First-principles data

InGa2Sn2 (space group P4/mbm); r2SCAN meta-GGA; N(EF): 0.51 per eV per atom
Tb5Ru19P12 (space group P-62m); r2SCAN meta-GGA; shear modulus: 95.6 GPa; modulus of elasticity: 251 GPa; Poisson's ratio: 0.31; mass density: 9.63 g/cm^3; bulk modulus −V(∂P/∂V): 223 GPa; universal anisotropy index (5G_V/GR + KV/KR − 6): 0.28
orthorhombic KAgAmTe3 (space group Cmcm, No. 63); r²SCAN+rVV10; Am 5f-band center vs. EF (occupied states): -0.86 eV; number of electrons in occupied 5s states per Te atom: 1.7; Te 5s-band center vs. EF (occupied states): -10.39 eV; number of electrons in occupied 5p states per Te atom: 4.5; Te 5p-band center vs. EF (occupied states): -1.77 eV
rhombohedral SrLa4Y3Se8 (space group R-3m, No. 166); r²SCAN+rVV10; real part ε1 of the complex permittivity for 633 nm light: -1.6; absorptive part ε2 of the complex permittivity for 633 nm light: 3.1
rhombohedral Li4Pu3SbS8 (space group R-3m, No. 166); r2SCAN meta-GGA; Pu-site μ_spin magnitude (incl. SOC): 4.54 μ_B; net spin magnetisation including spin-orbit coupling: 14.55 μB per formula unit
orthorhombic Rb3NaSe2 (space group Ibam, No. 72); HSE06 hybrid DFT; theoretical smallest valence-to-conduction band separation at the same k-point: 2.74 eV; bandgap calculated with spin–orbit coupling (SOC): 2.69 eV
Na15Sn4 (space group I-43d); r2SCAN meta-GGA; theoretical band gap: 0.00 eV
rhombohedral La3PdO6 (space group R-3, No. 148); r2SCAN meta-GGA; C11: 240 GPa; C12: 113 GPa; C13: 90.7 GPa; C33: 169 GPa; C44: 48.1 GPa; C14: 3.8 GPa